DFT results

Calculations on MgCoF<sub>6</sub> (R-3) with HSEsol yield a calculated band-gap energy of 3.1 eV.